r2SCAN predicts that 193Ir Mössbauer spectroscopy of Ba$_{8}$IrAu$_{3}$ in C222, No. 21 has a quadrupole splitting (QS) at the Ir site of -0.33 mm/s, an EFG V$_{zz}$ (Ir) of -2.12 ×10²¹ V/m² and a η$_{Q}$(Ir) of 0.31.

r2SCAN + spin-orbit coupling predicts that V$_{5}$Ga$_{4}$ in I4/mmm, No. 139 has a magnetocrystalline anisotropy K of -0.28 MJ/m³ and an E$_{MCA}$ of -0.044 meV per magnetic atom.

r2SCAN gives N-vacancy-assisted migration of N-site C in Si$_{2}$N$_{2}$O in Cmc2$_{1}$, No. 36 (orthorhombic, q = 0) (remark: Of the many placings with an O atom on a site of N, only 15 close ones were among the starts; Another path has a saddle only 0.10 eV above this one's top, with an r2SCAN gap of just 0.7 eV; Another path has a saddle only 0.19 eV above this one's top, with an r2SCAN gap of just 0.2 eV) a migration barrier E$_{m}$ in the [0 0 1] direction of 5.52 eV, an upper bound on the migration barrier in the (1 0 0) plane of 5.62 eV and an upper bound on the 3D migration barrier of 7.83 eV.

r2SCAN predicts that 197Au Mössbauer spectroscopy of Pd$_{4}$AuBi in C2/m, No. 12 has a quadrupole splitting (QS) at the Au site of 1.92 mm/s, an EFG V$_{zz}$ (Au) of 17.9 ×10²¹ V/m² and a η$_{Q}$(Au) of 0.20.

r2SCAN with HSE06 band edges gives Hf-site Nb in Hf$_{3}$ZrO$_{8}$ in P1, No. 1 (1a (0, 0.5, 0.44)) a trap level E$_{t}$ − E$_{v}$ (1+/0) of 3.96 eV, a trap depth E$_{c}$ − E$_{t}$ (1+/0) of 1.82 eV, a trap level E$_{t}$ − E$_{v}$ (0/1-) of 4.37 eV and a trap depth E$_{c}$ − E$_{t}$ (0/1-) of 1.41 eV.

r2SCAN+U predicts that GaCrIrO$_{6}$ in P4$_{2}$nm, No. 102 has an EFG V$_{zz}$ (Ir) of -33.7 ×10²¹ V/m², a η$_{Q}$(Ir) of 0.76, an Ir quadrupolar coupling constant C$_{Q}$ (absolute value) of 665 MHz and a highest zero-field quadrupole resonance frequency of the Ir nuclei of 363 MHz.

HSE06 predicts that antisite As on the In sublattice in In$_{2}$AsP in I$\bar{4}$2d, No. 122 has a trap level E$_{t}$ − E$_{v}$ (2+/1+) of 0.45 eV, a trap depth E$_{c}$ − E$_{t}$ (2+/1+) of 0.45 eV, a trap level E$_{t}$ − E$_{v}$ (1+/0) of 0.75 eV and a trap depth E$_{c}$ − E$_{t}$ (1+/0) of 0.16 eV.

r2SCAN with HSE06 band edges predicts that Hf-site Ni in Hf$_{2}$(CN$_{2}$)N$_{2}$ in P$\bar{3}$m1, No. 164 (equilibrated with the crystal's decomposition phases) has an E$_{f}$(q = -4, E$_{F}$ = E$_{VBM}$) of 12.77 eV.

r2SCAN + spin-orbit coupling gives Ni2RhPt5 in Pbam an orbital moment μ$_{L}$ of Ni for spins parallel to the a axis of 0.013 μ_B, an orbital moment μ$_{L}$ of Rh for spins parallel to the a axis of 0.019 μ_B, a Ni orbital moment for magnetization along the b axis of 0.019 μ_B and a Rh orbital moment for magnetization along the b axis of 0.042 μ_B.

r2SCAN+rVV10 gives Ca$_{4}$SiN in Cmcm, No. 63 an average volume per atom of 24.9 Å³ per atom.

r2SCAN gives ScCoZn in P$\bar{6}$2m, No. 189 a θ$_{CW}$ of 245 K.

HSE06 + spin-orbit coupling gives p-type carriers in Ag$_{4}$CdSi$_{2}$S$_{7}$ in Cc, No. 9 a thermoelectric power at room temperature and a carrier density of 1e+21 cm⁻³ of 24 μV K⁻¹.

r2SCAN + spin-orbit coupling gives LaYCo$_{4}$P$_{4}$ in P4/mmm, No. 123 an orbital magnetic moment of cobalt with spins along c of 0.028 μ_B and an orbital moment μ$_{L}$ of Co for spins parallel to the a axis of 0.020 μ_B.

r2SCAN predicts that Ba3ReN4 in Pmn21 has a formation energy relative to the convex hull of 99 meV atom⁻¹, an atomization energy per atom of 4.98 eV atom⁻¹, a density of 6.00 g cm⁻³ and a ΔH$_{f}$ (incl. SOC) of -0.866 eV atom⁻¹.

r2SCAN+rVV10 and r2SCAN gives GeI$_{2}$ in R$\bar{3}$m, No. 166 a polaron effective mass m$_{p}$* (holes) of 2.9 m_0.

r2SCAN predicts that MgNb$_{2}$Se$_{4}$ in C2/m, No. 12 has a net magnetization of 0.00 μB/atom.

r2SCAN predicts that Ti$_{5}$Fe$_{4}$Pt in P4/mmm, No. 123 has a spin wave (SW) bandwidth W$_{SW}$ of 622 meV.

r2SCAN predicts that MgV2O4 in Cm has a molecular-field ordering temperature of 297 K, a θ$_{CW}$ of -67 K, a spin wave (SW) bandwidth W$_{SW}$ of 97 meV, a highest magnon speed of 6.3 km s⁻¹ and a slowest magnon speed of 0.79 km s⁻¹. When MgV2O4 (spinel, Fd-3m) is measured, the Curie-Weiss temperature is -600 K.

r2SCAN+rVV10 shifted to the HSE06 gap gives Cs$_{2}$Cu$_{2}$AuI$_{6}$ in C2/m, No. 12 a coefficient of direct absorption for 589 nm light of 11 per μm.

r2SCAN + spin-orbit coupling predicts that SrFe$_{2}$Ge$_{2}$ in C2/m, No. 12 has a magnetocrystalline anisotropy K of 0.16 MJ/m³ and an E$_{MCA}$ of 0.048 meV per magnetic atom.

r2SCAN predicts that 193Ir Mössbauer spectroscopy of YIrB$_{4}$ in I4/mmm, No. 139 has a quadrupole splitting (QS) at the Ir site of 2.19 mm/s, an EFG V$_{zz}$ (Ir) of 14.2 ×10²¹ V/m² and a η$_{Q}$(Ir) of 0.11.

r2SCAN with HSE06 band edges predicts that Hf-site Nb in rutile HfO$_{2}$ in P4$_{2}$/mnm, No. 136 (growth conditions most conducive to defect formation) has an E$_{f}$(q = +1, E$_{F}$ = E$_{VBM}$) of -3.31 eV, an E$_{f}$(q = 0, E$_{F}$ = E$_{VBM}$) of 0.48 eV, an E$_{f}$(q = -1, E$_{F}$ = E$_{VBM}$) of 4.97 eV, an E$_{f}$(q = -2, E$_{F}$ = E$_{VBM}$) of 10.03 eV and an E$_{f}$(q = -3, E$_{F}$ = E$_{VBM}$) of 15.40 eV.

r2SCAN + spin-orbit coupling predicts that Ni$_{2}$Zn in P2/m, No. 10 has a magnetocrystalline anisotropy K of 0.081 MJ/m³, an E$_{MCA}$ of 0.017 meV per magnetic atom, a μ₀H_K of 0.92 T and a magnetic hardness parameter κ of 1.44.

r2SCAN + spin-orbit coupling predicts that YFePdSi$_{2}$ in I$\bar{4}$m2, No. 119 has an orbital magnetic moment of iron with spins along c of 0.043 μ_B and an orbital moment μ$_{L}$ of Fe with magnetisation parallel to [1 $\bar{1}$ 0] of 0.061 μ_B.

r2SCAN gives Pd$_{3}$PtBi$_{2}$ in Immm, No. 71 an EFG V$_{zz}$ (Pt) of -12.7 ×10²¹ V/m² and a η$_{Q}$(Pt) of 0.10.

r2SCAN predicts that the 197Au Mössbauer spectrum of Cs4RbAu2H in C2/m has a quadrupole splitting (QS) at the Au site of -0.54 mm/s, an EFG V$_{zz}$ (Au) of -5.08 ×10²¹ V/m² and a η$_{Q}$(Au) of 0.11.

r2SCAN predicts that Ba$_{3}$BiHf$_{2}$O$_{9}$ in P$\bar{3}$m1, No. 164 has an electron DOS effective mass of 16 m_0, a N$_{c}$ at room temperature of 1.6e+21 cm⁻³, a CB1–CB2 separation within the CBM spin channel of 2.91 eV, a valence-band hole effective mass of 7.1 m_0, a m*$_{DOS}$,h of 11 m_0 and an effective density of states in the valence band at room temperature of 9.3e+20 cm⁻³.

r2SCAN+rVV10 predicts that BaAgAuGeSe$_{4}$ in C2, No. 5 has an rms displacement of Ag along the a axis at 298 K of 0.219 Å, a u$_{rms}$(Ag) along b at 298 K of 0.164 Å, an rms thermal displacement of Ag atoms parallel to c at 298 K of 0.158 Å, an rms displacement of Ba along the a axis at 298 K of 0.129 Å, a u$_{rms}$(Ba) along b at 298 K of 0.117 Å and an rms thermal displacement of Ba atoms parallel to c at 298 K of 0.146 Å.

r2SCAN + spin-orbit coupling predicts that NiRh$_{3}$Ge in Cmcm, No. 63 has a magnetocrystalline anisotropy K of 0.11 MJ/m³ and an E$_{MCA}$ of 0.046 meV per magnetic atom.

HSE06 + spin-orbit coupling gives p-type carriers in CaBi$_{2}$Te$_{4}$ in R$\bar{3}$m, No. 166 a thermoelectric power at room temperature and a carrier density of 1e+21 cm⁻³ of 17 μV K⁻¹.

r2SCAN+rVV10 predicts that Y$_{3}$Al$_{5}$O$_{12}$(110) with a PrMg$_{2}$(110) overlayer has an interfacial dipole of 0.67 eV.

r2SCAN+rVV10 gives UICl$_{3}$ in C2/m, No. 12 an average volume per atom of 32.8 Å³ per atom.